* Cu4 Ni2 Pt1 in R3m, rhombohedral, +2% [0001] uniaxial strain: DFT-PBEsol N(E) within ~0.2 eV of EF 0.677 states/eV per atom
* C3 Ge1 Pb4 in P-4m2, tetragonal, under biaxial strain of +2% in the (001) plane, other dimensions fixed: DFT-PBEsol N(E) within ~0.2 eV of EF 0.178 states/eV per atom, half-trace of the in-plane stress tensor (compression negative) 2.916 GPa
* Fe2 Ni1 Pt1 in Pmmm, orthorhombic: LDA (VWN) N(E) within ~0.2 eV of EF 0.691 states/eV per atom, Fermi velocity averaged over the Fermi surface 3.700 10⁵ m/s, degree of spin polarisation around EF -35.55 %, highest spin magnetic moment among all atomic sites 2.643 μ_B
* fluorite-type NiSi2, +2% [111] uniaxial strain: DFT-PBEsol N(E) within ~0.2 eV of EF 0.302 states/eV per atom, Fermi velocity averaged over the Fermi surface 6.436 10⁵ m/s, energy difference ΔE with respect to the unstrained lattice 3.317 meV per atom, uniaxial tensile stress (negative in compression) 4.031 GPa